| formula | space group | theory | remark | formation enthalpy [eV atom⁻¹] |
|---|---|---|---|---|
| hexagonal intermetallic Au₅In | P6̄m2, no. 187 | r²SCAN | - | 0.01 |
| Cu2ZnPbS4 | I-42m | r²SCAN | - | -0.49 |
| SrGaAlS4 | P4/nbm | rMS-RPBEl | - | -1.30 |
| ScHfIr2 | I4/mmm | HSE | doubtful: it includes the strain energy of another functional's geometry | -1.15 |
| orthorhombic cesium rubidium telluride (CsRbTe₂) | Pmc2₁, no. 26 | GGA-PBEsol | - | -0.84 |
| rhombohedral lithium gallate (LiGaO₂) | R3̄m, no. 166 | GGA-PBEsol | - | -1.88 |
| tetragonal Cu₄TeSe₅ | I4/m, no. 87 | GGA-PBEsol | - | -0.02 |
| monoclinic InGa₂P₂Sb | Cm, no. 8 | SG4 | - | -0.11 |
| tetragonal intermetallic Pt₂NiGa | P4/mmm, no. 123 | MACE-MPA-0 (machine-learned potential) | - | -0.45 |
| orthorhombic Al₂AsP | C222, no. 21 | r²SCAN | - | -0.69 |
| monoclinic CdSn₂I₃Br₃ | Cm, no. 8 | rVV10 | - | -0.98 |
| tetragonal intermetallic RhAg₂ | I4/mmm, no. 139 | HSE | - | 0.19 |